Computed values

CaIn2PbBr6 (R3) by DFT (r2SCAN) → cell volume per atom 37.0 Å³ per atom